crystal & space group & method & result \\
\hline
CsPo2Tl3 & No. 71 & r2SCAN+rVV10 & enthalpy of formation -0.4 eV per atom \\
ClH2NdO2 & No. 11 & r2SCAN & elastic stiffness C11 87.6 GPa; elastic stiffness C12 42.7 GPa; elastic stiffness C13 25.7 GPa; elastic stiffness C22 137 GPa; elastic stiffness C23 49.8 GPa; elastic stiffness C33 100 GPa \\